Computed values

We ran HSE12s on a 2D form of Te<sub>2</sub>As<sub>2</sub>S in R-3m (number of layers: 2) and found that its conduction-band effective mass is 0.09 m_e.
When the (001) surface of Ba3Sr in Cmcm (6.8 Å film) is calculated with r²SCAN, the WF is 2.36 eV.
When a 2D form of Sb<sub>4</sub>STe<sub>5</sub> is calculated with LDA, the ionization potential is 5.04 eV.
When a (100)-oriented film of K<sub>2</sub>NaNbSe<sub>4</sub> (~12 Å thick, indexed on the ordered crystal's axes, outermost Se replaced by Te) is calculated with r²SCAN, the calculated minimum direct band gap is 1.611 eV.
We ran PET-OMAD-S (machine-learned potential) on Sb substituting for Ge (site 2 of 8) in Co3Ni5Ge8 in Pm (1 in 16) and found that its energy of substitution is 0.47 eV.
When Pt<sub>2</sub>In<sub>3</sub> in C2/m is calculated with PET-OMat-S (machine-learned potential), the mean atomic volume is 20.8 Å3/atom.
We ran GGA-PBEsol on RbHgF<sub>2</sub>Br in P2<sub>1</sub>/m and found that its lowest optical-branch frequency at the BZ center (negative for an imaginary mode) is 36.89 cm⁻¹.
When the CdSn<sub>3</sub>Te<sub>4</sub>(110) surface in P4/mmm (d<sub>slab</sub> = 15.5 Å) is calculated with r²SCAN (remark: doubtful: the k-mesh, or the interpolation on it, may be too coarse), the DOS near E<sub>F</sub> (about ±0.2 eV) is 0.139 states/eV per atom.
When aluminum-site mercury (Hg<sub>Al</sub>) in Ca<sub>4</sub>Zn<sub>2</sub>Al in R-3m (sublattice concentration 1/4) is calculated with BLYP (remark: doubtful: it includes the strain energy of another functional's geometry), the energy of substitution is -0.43 eV.
When HfSn<sub>3</sub>S<sub>6</sub>Se<sub>2</sub> in C2/m is calculated with HSE, the calculated largest eigenvalue gap in the neighborhood of the Fermi level is 1.184 eV and the calculated gap between the highest occupied and lowest unoccupied levels is 1.184 eV.
When Ir<sub>4</sub>Co in I4/m is calculated with r²SCAN, the cell length a is 6.002 Å, the length of lattice vector c is 3.809 Å, the theoretical density is 20.03 g/cm^3, the average nearest-neighbor distance ⟨d<sub>NN</sub>⟩ is 2.662 Å and the mean bond length at the Co site for 12-fold coordination is 2.682 Å.
We ran SCAN+rVV10 on the SrCo<sub>2</sub>N<sub>2</sub>(100) surface in I4/mcm (d<sub>slab</sub> = 12.0 Å) (remark: doubtful: it includes the strain energy of another functional's geometry) and found that its surface energy σ is 2.27 J/m².